{"compound": "Hf2Ni2Bi", "space_group": "P4/mbm", "method": "DFT (r2SCAN)", "minimum Ni–Ni interatomic distance [Å]": 2.41, "nearest-neighbour Hf–Ni distance [Å]": 2.70, "nearest-neighbour Ni–Bi distance [Å]": 2.74}
{"compound": "CsRbPo4", "space_group": "P4/mmm", "method": "r2SCAN+rVV10", "minimum Po–Po interatomic distance [Å]": 3.32, "nearest-neighbour Rb–Po distance [Å]": 3.81, "nearest-neighbour Cs–Po distance [Å]": 3.96}